compound & space group & case & theory & remark & Zr 3d BE shift vs. pristine crystal [eV] & Zr 3d initial-state CLS vs. defect-free bulk [eV] & final-state term of the Zr 3d CLS (referenced to the defect-free bulk) [eV] \\
\hline
monoclinic ZrO2 & P21/c & F on O's site next to interstitial F, charge 0, on the O site with 3 Zr at 2.05 to 2.16 Å, atom: Zr with 6 O at 2.05 to 2.33 Å and 2 F at 2.31 to 2.44 Å, 2.3 Å from the defect & r²SCAN ΔSCF & such values missed their lab check, which had only other elements & 0.53 & 0.55 & -0.02 \\